DFT results

Calculations on the complex formed by substitutional B on the Ga site and substitutional Mn on the Ga site (BGa–MnGa) in GaN (charge 0, spin 2, about C1 symmetry, nucleus: Ga with 4 N at 1.93 to 1.96 Å, 3.28 Å from the atom with the most spin) with DD-PBE0 on HSE06 geometries yield a ⁶⁹Ga quadrupole coupling constant of 2.05 MHz and an integrated spin magnetization in the atom's Voronoi volume of 0.011 electrons.
With r2SCAN on HSE06 geometries, we obtain for the complex formed by substitutional Fe on the Ga site and substitutional Li on the Ga site (FeGa–LiGa) in beta-Ga₂O₃ (space group C2/m, #12) (charge -2, spin 5/2, on the Ga site with 6 O at a mean 2.00 Å and the Ga site with 6 O at a mean 2.00 Å, about C1 symmetry, nucleus: Ga with 4 O at 1.79 to 1.88 Å, 3.23 Å from the atom with the most spin) a ⁶⁹Ga quadrupole coupling constant of -22.0 MHz and an integrated spin magnetization in the atom's Voronoi volume of 0.014 electrons.